| Compound | Space group | Case | Method | Remark | Result |
|---|---|---|---|---|---|
| HfMoN2 | P-6m2 | (11-20) surface, 7.4 Å film | DFT (PBE) | doubtful: it includes the strain energy of another functional's geometry | γ_surf 1.4 J m-2 |
| BiCu2Sb | P-6m2 | cadmium at the bismuth position, 12.5% Cd doping, -2% biaxial strain in the (0001) plane | WC | - | density of states within about 0.4 eV of the Fermi energy 0.393 states/eV per atom |
| InSc2N3(10-10) surface | P-3m1 | 11.1 Å thin film | DFT (PBEsol) | - | average nearest-neighbor distance 2.122 Å; separation of the film's two opposite outermost atomic planes 10.07 Å; shortest interatomic distance 1.991 Å |
| AuMg5(10-10) surface | R32 | 9.3 Å thin film | DFT (PBE) | - | average nearest-neighbor distance 2.815 Å; separation of the film's two opposite outermost atomic planes 8.813 Å; shortest interatomic distance 2.682 Å |
| PbAu2P2 | Cmcm | - | rev-vdW-DF2 | - | density of states within about 0.4 eV of the Fermi energy 0.314 states/eV per atom |
| AlBN2 | Cm | - | HSE06@PBE | - | calculated E_gap 3.7 eV |
| GaAl3P4 | P-43m | germanium at the gallium position, on 1 of 4 sublattice sites | DFT-LDA | doubtful | total spin magnetic moment of the cell 0.000 μ_B; largest atomic spin magnetic moment 0.000 μ_B |
| V2Si3C5 | P3m1 | Sb substituting for Si (site 2 of 3), 1 in 12 | DFT (r2SCAN) | doubtful: it includes the strain energy of another functional's geometry | substitution energy E_sub 3.3 eV |
| HfSTe | - | isolated sheet, +2.4% in-plane biaxial strain | PW91 | doubtful | EA 4.7 eV |
| GaAlPAs | R3m | neutral As vacancy, 28-atom cell, from the pure elements | SevenNet-0+D3(BJ) (machine-learned potential) | - | formation enthalpy 3.0 eV |
| AlGa2P3 | P-1 | neutral phosphorus vacancy (next to 3 Ga and 1 P), 24-atom supercell, referenced to the pure elements | MACE-MPA-0+D3(BJ) (machine-learned potential) | - | formation enthalpy 2.2 eV |
| KCsH2F4 | I422 | - | PET-MAD-S 1.6+D3(BJ) (machine-learned potential) | - | mean atomic volume 16 A^3/atom |